DFT-r2SCAN predicts that a (013) slab of orthorhombic TiNiP in Pnma (NM calculation) has a WF of 4.05 eV.